Calculated properties

* RbNaTeI6 (P312): HSE CBM effective mass 1.37 mₑ
* ordered CdS$_{0.2}$Se$_{0.2}$Te$_{0.6}$ (R3m, rhombohedral): SCAN+rVV10 CBM effective mass 0.08 mₑ